DFT results

MACE-MPA-0+D3(BJ) (machine-learned potential) run on ordered Cd0.25Zn0.75O in No. 115 finished: shear modulus (Hill average) = 30.19 GPa, Young's modulus (Hill average) = 83.64 GPa, elastic constant C11 = 181.6 GPa, elastic constant C12 = 71.73 GPa, elastic constant C13 = 111.0 GPa, elastic constant C33 = 142.3 GPa
SevenNet-l3i5+D3(BJ) (machine-learned potential) run on CaMg5P4 in P-3m1 finished: shear modulus (Hill average) = 26.26 GPa, Young's modulus (Hill average) = 70.03 GPa, elastic constant C11 = 110.1 GPa, elastic constant C12 = 64.52 GPa, elastic constant C13 = 44.33 GPa, elastic constant C33 = 107.4 GPa
PET-OMat-S (machine-learned potential) run on RbTlInNbTe4 in I222 finished: shear modulus (Hill average) = 4.20 GPa, Young's modulus (Hill average) = 11.42 GPa, Poisson's ratio (Hill average) = 0.358, longitudinal speed of sound in a polycrystal = 1.892 km/s, transverse speed of sound in a polycrystal = 0.889 km/s, elastic Debye temperature = 87.61 K
MACE-MPA-0 (machine-learned potential) run on In4Se3S2 in C2/m finished: shear modulus (Hill average) = 19.28 GPa, Young's modulus (Hill average) = 49.53 GPa, Poisson's ratio (Hill average) = 0.284, longitudinal speed of sound in a polycrystal = 3.463 km/s, transverse speed of sound in a polycrystal = 1.902 km/s, elastic Debye temperature = 212.2 K
r2SCAN meta-GGA run on Sc3LuN4 in No. 123 finished: shear modulus (Hill average) = 162.6 GPa, Young's modulus (Hill average) = 385.1 GPa, elastic constant C11 = 420.8 GPa, elastic constant C12 = 84.30 GPa, elastic constant C13 = 100.4 GPa
PET-OMAD-S (machine-learned potential) run on Al3InAs2Sb2 in No. 160 finished: shear modulus (Hill average) = 27.60 GPa, Young's modulus (Hill average) = 70.84 GPa, elastic constant C11 = 96.98 GPa, elastic constant C12 = 35.86 GPa, elastic constant C13 = 30.58 GPa, elastic constant C33 = 102.8 GPa
PET-OMat-S (machine-learned potential) run on Sn3In5Ni4 in No. 215 finished: shear modulus (Hill average) = 35.42 GPa, Young's modulus (Hill average) = 92.37 GPa, elastic constant C11 = 131.4 GPa, elastic constant C12 = 52.15 GPa, elastic constant C44 = 32.86 GPa, highest zone-centre vibration of the computed cell = 184.7 cm⁻¹
SevenNet-l3i5 (machine-learned potential) run on PdNbSi in No. 107 finished: shear modulus (Hill average) = 21.78 GPa, Young's modulus (Hill average) = 62.73 GPa, elastic constant C11 = 185.9 GPa, elastic constant C12 = 179.5 GPa, elastic constant C13 = 159.6 GPa, elastic constant C33 = 198.6 GPa
PET-MAD-S 1.6 (machine-learned potential) run on SrLaNS in R3m finished: shear modulus (Hill average) = 45.98 GPa, Young's modulus (Hill average) = 114.2 GPa, elastic constant C11 = 131.2 GPa, elastic constant C12 = 51.10 GPa, elastic constant C13 = 40.99 GPa, elastic constant C33 = 134.0 GPa
HSE06 hybrid DFT run on strontium orthosilicate (Sr2SiO4) in No. 70 finished: shear modulus (Hill average) = 33.71 GPa, Young's modulus (Hill average) = 89.91 GPa, highest zone-centre vibration of the computed cell = 907.1 cm⁻¹, Poisson's ratio (Hill average) = 0.334, longitudinal speed of sound in a polycrystal = 5.675 km/s, transverse speed of sound in a polycrystal = 2.836 km/s
PET-MAD-S 1.6 (machine-learned potential) run on Zn3Mg3S2Se2Te2 in No. 1 finished: shear modulus (Hill average) = 21.45 GPa, Young's modulus (Hill average) = 56.51 GPa, highest zone-centre vibration of the computed cell = 348.7 cm⁻¹, energy of mixing from Zn3SSeTe and Mg3SSeTe in the Cm structure = 21.87 meV/atom, Poisson's ratio (Hill average) = 0.317, longitudinal speed of sound in a polycrystal = 4.425 km/s
PET-OMat-S+D3(BJ) (machine-learned potential) run on Hg3MgS3Te in No. 31 finished: shear modulus (Hill average) = 12.50 GPa, Young's modulus (Hill average) = 34.66 GPa, Poisson's ratio (Hill average) = 0.386, longitudinal speed of sound in a polycrystal = 3.217 km/s, transverse speed of sound in a polycrystal = 1.386 km/s, elastic Debye temperature = 155.2 K
PET-OMat-S (machine-learned potential) run on TaAgSe3 in No. 63 finished: shear modulus (Hill average) = 27.12 GPa, Young's modulus (Hill average) = 71.61 GPa, Poisson's ratio (Hill average) = 0.320, longitudinal speed of sound in a polycrystal = 3.572 km/s, transverse speed of sound in a polycrystal = 1.837 km/s, elastic Debye temperature = 219.5 K
DFT (PBEsol) run on PbCdC4N4S4 in No. 5 finished: shear modulus (Hill average) = 5.06 GPa, Young's modulus (Hill average) = 13.21 GPa, Poisson's ratio (Hill average) = 0.305, longitudinal speed of sound in a polycrystal = 2.344 km/s, transverse speed of sound in a polycrystal = 1.240 km/s
DFT-LDA run on Pb2Cd2S3Se in R-3m finished: shear modulus (Hill average) = 32.66 GPa, Young's modulus (Hill average) = 85.37 GPa, elastic constant C11 = 113.6 GPa, elastic constant C12 = 51.80 GPa, elastic constant C13 = 56.38 GPa
PET-OMAD-S (machine-learned potential) run on SnGe3Si8 in No. 156 finished: shear modulus (Hill average) = 41.87 GPa, Young's modulus (Hill average) = 106.0 GPa, elastic constant C11 = 137.1 GPa, elastic constant C12 = 46.00 GPa, elastic constant C13 = 40.49 GPa, elastic constant C33 = 149.7 GPa
PET-MAD-S 1.6 (machine-learned potential) run on PtIrW2 in No. 65 finished: shear modulus (Hill average) = 150.5 GPa, Young's modulus (Hill average) = 382.6 GPa, Poisson's ratio (Hill average) = 0.271, longitudinal speed of sound in a polycrystal = 4.806 km/s, transverse speed of sound in a polycrystal = 2.692 km/s, elastic Debye temperature = 361.0 K
DFT (PBEsol) run on barium peroxide (BaO2) in No. 63 finished: shear modulus (Hill average) = 13.36 GPa, Young's modulus (Hill average) = 35.18 GPa, Poisson's ratio (Hill average) = 0.316, longitudinal speed of sound in a polycrystal = 3.237 km/s, transverse speed of sound in a polycrystal = 1.679 km/s
PET-MAD-S 1.6 (machine-learned potential) run on CaSiN2 in I-42d finished: shear modulus (Hill average) = 73.11 GPa, Young's modulus (Hill average) = 187.3 GPa, elastic constant C11 = 338.1 GPa, elastic constant C12 = 64.37 GPa, elastic constant C13 = 112.8 GPa, elastic constant C33 = 135.2 GPa
MACE-MPA-0 (machine-learned potential) run on Sc2MgO in No. 166 finished: shear modulus (Hill average) = 49.14 GPa, Young's modulus (Hill average) = 122.3 GPa, elastic constant C11 = 193.5 GPa, elastic constant C12 = 59.99 GPa, elastic constant C13 = 32.76 GPa, elastic constant C33 = 112.9 GPa
PET-OMAD-S+D3(BJ) (machine-learned potential) run on HfSe2Br2 in C2/m finished: shear modulus (Hill average) = 20.78 GPa, Young's modulus (Hill average) = 50.74 GPa, Poisson's ratio (Hill average) = 0.221
DFT (PBEsol) run on CuAu2Pd5 in No. 139 finished: shear modulus (Hill average) = 55.97 GPa, Young's modulus (Hill average) = 153.1 GPa, elastic constant C11 = 291.9 GPa, elastic constant C12 = 117.8 GPa, elastic constant C13 = 169.0 GPa, elastic constant C33 = 239.4 GPa
SevenNet-l3i5 (machine-learned potential) run on SrAu2 in Fd-3m finished: shear modulus (Hill average) = 13.49 GPa, Young's modulus (Hill average) = 37.85 GPa, elastic constant C11 = 80.35 GPa, elastic constant C12 = 57.22 GPa, elastic constant C44 = 14.95 GPa, Poisson's ratio (Hill average) = 0.403
PET-OMAD-S (machine-learned potential) run on Ca3CdRu2Zn6 in R3m finished: shear modulus (Hill average) = 34.64 GPa, Young's modulus (Hill average) = 91.35 GPa, highest zone-centre vibration of the computed cell = 248.4 cm⁻¹, energy of mixing from Ca2RuZn3 and Cd2RuZn3 in the R-3m structure = -35.92 meV/atom, Poisson's ratio (Hill average) = 0.319, longitudinal speed of sound in a polycrystal = 4.448 km/s